First-principles data

Sc$_{5}$SeS$_{5}$ [C2/m] | r2SCAN meta-GGA | shear modulus G: 58 GPa | tensile modulus: 141 GPa
HfZr$_{3}$ [P6/mmm] | r2SCAN meta-GGA | shear modulus G: 57 GPa | tensile modulus: 145 GPa
Hf2NiAl3 [R-3m] | r2SCAN meta-GGA | shear modulus G: 104 GPa | tensile modulus: 251 GPa
SrMn$_{4}$O$_{8}$ [I4/m] | r2SCAN meta-GGA | shear modulus G: 52 GPa | tensile modulus: 142 GPa